Simulation summary

Within r2SCAN, zinc-blende-type AlN alloyed with Sc at a cation fraction of 66.7% (stress-free, Sc₃₂Al₁₆N₄₈ SQS supercell, one configuration) (remark: not checked against measurements) is found to have an energy relative to the rock salt phase of 285.3 meV per formula unit.